Computed values

compound & space group & method & result \\
\hline
La3CoIn3Ge2 & P-62m & r²SCAN & Ge 4p projected DOS at the Fermi level (states/eV per Ge atom) 0.086 \\
La12Fe6Ga & Im-3 & r²SCAN & La 5d projected DOS at the Fermi level (states/eV per La atom) 0.89; La 4f projected DOS at the Fermi level (states/eV per La atom) 0.10; Fe 3d projected DOS at the Fermi level (states/eV per Fe atom) 0.66; Ga 4s projected DOS at the Fermi level (states/eV per Ga atom) 0.049; Ga 4p projected DOS at the Fermi level (states/eV per Ga atom) 0.38 \\
V$_2$RuIr$_5$ & Pbam, No. 55 & r²SCAN & V 3d projected DOS at the Fermi level (states/eV per V atom) 0.49; Ru 4d projected DOS at the Fermi level (states/eV per Ru atom) 0.78; Ir 5d projected DOS at the Fermi level (states/eV per Ir atom) 0.52 \\
Zr$_{10}$Si$_7$ & P$\bar{3}$1m, No. 162 & r²SCAN & Zr 4d projected DOS at the Fermi level (states/eV per Zr atom) 0.63; Si 3p projected DOS at the Fermi level (states/eV per Si atom) 0.089 \\
NbVCo$_2$ & P4/mmm, No. 123 & r²SCAN & Nb 4d projected DOS at the Fermi level (states/eV per Nb atom) 0.48; V 3d projected DOS at the Fermi level (states/eV per V atom) 0.73; Co 3d projected DOS at the Fermi level (states/eV per Co atom) 0.17 \\
Y$_7$Pd$_2$S$_2$ & Imm2, No. 44 & r²SCAN & Y 4d projected DOS at the Fermi level (states/eV per Y atom) 0.96; Pd 4d projected DOS at the Fermi level (states/eV per Pd atom) 0.15; S 3p projected DOS at the Fermi level (states/eV per S atom) 0.051 \\
ScFe$_4$B & P6/mmm, No. 191 & r²SCAN & Sc 3d projected DOS at the Fermi level (states/eV per Sc atom) 0.29; Fe 3d projected DOS at the Fermi level (states/eV per Fe atom) 0.36; B 2p projected DOS at the Fermi level (states/eV per B atom) 0.19 \\
ZrMn$_3$Pd$_{12}$ & P4/mmm, No. 123 & r²SCAN & Zr 4d projected DOS at the Fermi level (states/eV per Zr atom) 0.41; Mn 3d projected DOS at the Fermi level (states/eV per Mn atom) 0.19; Pd 4d projected DOS at the Fermi level (states/eV per Pd atom) 0.60 \\
V$_4$SiC$_2$As & P$\bar{6}$m2, No. 187 & r²SCAN & V 3d projected DOS at the Fermi level (states/eV per V atom) 1.08; Si 3p projected DOS at the Fermi level (states/eV per Si atom) 0.25; C 2p projected DOS at the Fermi level (states/eV per C atom) 0.077; As 4s projected DOS at the Fermi level (states/eV per As atom) 0.039; As 4p projected DOS at the Fermi level (states/eV per As atom) 0.17 \\
HfGa3 & I4/mmm & r²SCAN & Hf 5d projected DOS at the Fermi level (states/eV per Hf atom) 0.42; Ga 4s projected DOS at the Fermi level (states/eV per Ga atom) 0.042; Ga 4p projected DOS at the Fermi level (states/eV per Ga atom) 0.11 \\
ZrPtZn$_{11}$ & C2/m, No. 12 & r²SCAN & Zr 4d projected DOS at the Fermi level (states/eV per Zr atom) 1.13; Pt 5d projected DOS at the Fermi level (states/eV per Pt atom) 0.25; Zn 3d projected DOS at the Fermi level (states/eV per Zn atom) 0.008 \\
Sr2Pd6SiSb & C2/m & r²SCAN & Sr 4d projected DOS at the Fermi level (states/eV per Sr atom) 0.20; Pd 4d projected DOS at the Fermi level (states/eV per Pd atom) 0.27; Si 3p projected DOS at the Fermi level (states/eV per Si atom) 0.59; Sb 5s projected DOS at the Fermi level (states/eV per Sb atom) 0.029; Sb 5p projected DOS at the Fermi level (states/eV per Sb atom) 0.74 \\
ZrZnSi & P$\bar{6}$m2, No. 187 & r²SCAN & Zr 4d projected DOS at the Fermi level (states/eV per Zr atom) 0.30; Zn 3d projected DOS at the Fermi level (states/eV per Zn atom) 0.007; Si 3p projected DOS at the Fermi level (states/eV per Si atom) 0.039 \\
La$_8$Sb$_4$AsSe$_3$ & R$\bar{3}$m, No. 166 & r2SCAN+rVV10 & Se 4p projected DOS at the Fermi level (states/eV per Se atom) 0.052 \\
wurtzite HgS & P63mc & r2SCAN+rVV10 & Hg 5d projected DOS at the Fermi level (states/eV per Hg atom) 0.001; S 3p projected DOS at the Fermi level (states/eV per S atom) 0.005 \\
Mg$_2$IrGe$_2$ & C2/m, No. 12 & r²SCAN & Ir 5d projected DOS at the Fermi level (states/eV per Ir atom) 0.34; Ge 4s projected DOS at the Fermi level (states/eV per Ge atom) 0.031; Ge 4p projected DOS at the Fermi level (states/eV per Ge atom) 0.36 \\
BaRhPt & Imma, No. 74 & r²SCAN & Ba 5d projected DOS at the Fermi level (states/eV per Ba atom) 0.12; Rh 4d projected DOS at the Fermi level (states/eV per Rh atom) 0.87; Pt 5d projected DOS at the Fermi level (states/eV per Pt atom) 0.35 \\
W$_2$Cr$_3$Ge & R$\bar{3}$m, No. 166 & r²SCAN & W 5d projected DOS at the Fermi level (states/eV per W atom) 0.78; Cr 3d projected DOS at the Fermi level (states/eV per Cr atom) 0.96; Ge 4s projected DOS at the Fermi level (states/eV per Ge atom) 0.026; Ge 4p projected DOS at the Fermi level (states/eV per Ge atom) 0.11 \\
Pd$_2$Pt$_3$Ge$_2$ & C2/m, No. 12 & r²SCAN & Pd 4d projected DOS at the Fermi level (states/eV per Pd atom) 0.25; Pt 5d projected DOS at the Fermi level (states/eV per Pt atom) 0.32; Ge 4s projected DOS at the Fermi level (states/eV per Ge atom) 0.084; Ge 4p projected DOS at the Fermi level (states/eV per Ge atom) 0.27 \\
Sr$_8$Rh$_3$IrO$_{16}$ & I$\bar{4}$, No. 82 & r²SCAN & Sr 4d projected DOS at the Fermi level (states/eV per Sr atom) 0.034; Rh 4d projected DOS at the Fermi level (states/eV per Rh atom) 1.08; Ir 5d projected DOS at the Fermi level (states/eV per Ir atom) 2.11; O 2p projected DOS at the Fermi level (states/eV per O atom) 0.21 \\
SrPt2B & P6222 & r²SCAN & Sr 4d projected DOS at the Fermi level (states/eV per Sr atom) 0.40; Pt 5d projected DOS at the Fermi level (states/eV per Pt atom) 0.29; B 2p projected DOS at the Fermi level (states/eV per B atom) 0.51 \\
Li7Sn2 & Cmmm & r²SCAN & Sn 5s projected DOS at the Fermi level (states/eV per Sn atom) 0.013; Sn 5p projected DOS at the Fermi level (states/eV per Sn atom) 0.32 \\
Sr$_2$InSnO$_6$ & P2$_1$/c, No. 14 & r²SCAN & Sr 4d projected DOS at the Fermi level (states/eV per Sr atom) 0.057; In 5s projected DOS at the Fermi level (states/eV per In atom) 0.006; In 5p projected DOS at the Fermi level (states/eV per In atom) 0.010; Sn 5s projected DOS at the Fermi level (states/eV per Sn atom) 0.003; Sn 5p projected DOS at the Fermi level (states/eV per Sn atom) 0.007; O 2p projected DOS at the Fermi level (states/eV per O atom) 1.05 \\
RhIrPd & P$\bar{3}$m1, No. 164 & r²SCAN & Rh 4d projected DOS at the Fermi level (states/eV per Rh atom) 1.56; Ir 5d projected DOS at the Fermi level (states/eV per Ir atom) 0.87; Pd 4d projected DOS at the Fermi level (states/eV per Pd atom) 1.41 \\
Rh2VO6 & P321 & r²SCAN & Rh 4d projected DOS at the Fermi level (states/eV per Rh atom) 0.83; V 3d projected DOS at the Fermi level (states/eV per V atom) 0.30; O 2p projected DOS at the Fermi level (states/eV per O atom) 0.26 \\
La4RuIr & Cmmm & r²SCAN & La 5d projected DOS at the Fermi level (states/eV per La atom) 0.68; La 4f projected DOS at the Fermi level (states/eV per La atom) 0.062; Ru 4d projected DOS at the Fermi level (states/eV per Ru atom) 0.14; Ir 5d projected DOS at the Fermi level (states/eV per Ir atom) 0.11 \\
YAgZnGa$_2$ & I$\bar{4}$m2, No. 119 & r²SCAN & Y 4d projected DOS at the Fermi level (states/eV per Y atom) 0.66; Ag 4d projected DOS at the Fermi level (states/eV per Ag atom) 0.062; Zn 3d projected DOS at the Fermi level (states/eV per Zn atom) 0.012; Ga 4s projected DOS at the Fermi level (states/eV per Ga atom) 0.036; Ga 4p projected DOS at the Fermi level (states/eV per Ga atom) 0.32 \\
CoNi$_7$ & Fm$\bar{3}$m, No. 225 & r²SCAN & Co 3d projected DOS at the Fermi level (states/eV per Co atom) 1.05; Ni 3d projected DOS at the Fermi level (states/eV per Ni atom) 0.90 \\
Sc$_4$HfIr$_5$ & P4/mmm, No. 123 & r²SCAN & Sc 3d projected DOS at the Fermi level (states/eV per Sc atom) 0.14; Hf 5d projected DOS at the Fermi level (states/eV per Hf atom) 0.32; Ir 5d projected DOS at the Fermi level (states/eV per Ir atom) 0.24 \\
La4Ge3Si & Pmm2 & r²SCAN & La 5d projected DOS at the Fermi level (states/eV per La atom) 0.67; La 4f projected DOS at the Fermi level (states/eV per La atom) 0.081; Ge 4s projected DOS at the Fermi level (states/eV per Ge atom) 0.026; Ge 4p projected DOS at the Fermi level (states/eV per Ge atom) 0.19; Si 3p projected DOS at the Fermi level (states/eV per Si atom) 0.20 \\
cubic Laves phase YCo2 & Fd-3m & r²SCAN & Y 4d projected DOS at the Fermi level (states/eV per Y atom) 0.31; Co 3d projected DOS at the Fermi level (states/eV per Co atom) 1.28 \\
CsTlAgCl$_4$ & Cmcm, No. 63 & r2SCAN+rVV10 & Tl 6s projected DOS at the Fermi level (states/eV per Tl atom) 0.042; Tl 6p projected DOS at the Fermi level (states/eV per Tl atom) 0.028; Ag 4d projected DOS at the Fermi level (states/eV per Ag atom) 0.84; Cl 3p projected DOS at the Fermi level (states/eV per Cl atom) 0.42 \\